Computed values

We ran LDA on In$_3$Se$_2$S in Cm (+1% biaxial strain in the (100) plane) and found that its calculated minimum direct band gap is 0.307 eV.